First-principles data

monoclinic CsO₂Sb [C2/c, no. 15] by r2SCAN+rVV10 -> cell volume per atom 23.1 Å³ per atom
Mg2Al2O5 [P-3m1] by DFT (r2SCAN) -> cell volume per atom 10.1 Å³ per atom
orthorhombic CuSiZr [Pnma, no. 62] by DFT (r2SCAN) -> cell volume per atom 15.4 Å³ per atom
trigonal EuTe₂Tl₂ [P-3m1, no. 164] by DFT (r2SCAN) -> cell volume per atom 37.8 Å³ per atom